{"compound": "MoSi2", "space_group": "I4/mmm", "system": "anti-site disordering, degree of long-range order 0.76 on a scale from 0 (random) to 1 (ordered), ferromagnetic initial guess", "method": "PBEsol", "remark": "run without spin, though such a defect may be magnetic; relaxed without spin", "Fermi-level DOS per atom [states/(eV atom)]": 0.29, "excess energy per atom over the defect-free crystal [eV/atom]": 0.292}